Calculated properties

Q: What does r²SCAN give for AlCo2Y2 [Immm]?
A: The partial DOS of Y 4d states at E_F per eV and Y atom is 0.39, the partial DOS of Co 3d states at E_F per eV and Co atom is 0.32 and the partial DOS of Al 3p states at E_F per eV and Al atom is 0.39.

Task: estimate the r²SCAN result for YCr2Al20 [Fd-3m].
Answer: mean Bader atomic volume of yttrium 15.7 Å³, mean Bader atomic volume of chromium 19.0 Å³ and mean Bader atomic volume of aluminum 15.8 Å³

Q: What does r²SCAN give for AgMg6Zn2 [P-3m1]?
A: The plasma frequency ω_p is 6.62 eV, the root-mean-square Fermi velocity is 10.4 ×10⁵ m/s, the resistivity–mean free path product (ρλ) is 12.3 ×10⁻¹⁶ Ω m², the lowest free-carrier plasma energy is 6.11 eV, the plasma frequency along the direction where it is highest is 6.86 eV and the resistivity–mean free path product along the best axis is 11.5 ×10⁻¹⁶ Ω m².

Task: estimate the r²SCAN result for As2Pd4Y [P42/mnm].
Answer: (ρλ)_max (worst transport axis) 25.0 ×10⁻¹⁶ Ω m²

Task: estimate the r²SCAN result for Ge3LaV [P63/mmc].
Answer: atomic volume 19.7 Å^3/atom

Task: estimate the r²SCAN result for Al2CuZr8 [P4/mmm].
Answer: partial DOS of Zr 4d states at E_F per eV and Zr atom 0.76, partial DOS of Cu 3d states at E_F per eV and Cu atom 0.096 and partial DOS of Al 3p states at E_F per eV and Al atom 0.12

Q: What does r²SCAN give for FeIr2Pt [P2/m]?
A: The magnetization M is 0.00 Bohr magnetons per atom.

Task: estimate the r²SCAN result for CdF8Li2Np [I-4].
Answer: d_NN(Li–F) 1.90 angstrom, d_NN(Np–F) 2.26 angstrom and d_NN(Cd–F) 2.32 angstrom

Q: What does r²SCAN+U give for CrNb2O6 [C2/m]?
A: The atomic volume is 12.5 Å^3/atom.

Task: estimate the r²SCAN result for La4CrOS6 [Cm].
Answer: linear pressure coefficient of E_g -13.5 meV/GPa, calculated band gap volume deformation potential 1.02 eV, calculated a_V (lowest direct gap) 0.41 eV, d ln M/d ln V 0.18 and B 75.0 GPa

Q: What does r²SCAN+U shifted to the HSE06 gap give for CrO6PaZr [P-31c]?
A: The threshold energy for direct absorption of 1 per micrometer is 3.92 eV, the calculated energy difference ΔE (absorption onset minus band gap) is 0.39 eV, the threshold energy for direct absorption of 10 per micrometer is 4.73 eV, the absorption coefficient at 589 nm from direct transitions is 0.00 per μm and the ideal solar cell efficiency η (thickness L = 0.5 μm, direct absorption) is 0.2 %.

Q: What does r²SCAN give for K2O12RuW3 [R-3m]?
A: The average electron effective mass is 1.90 m₀.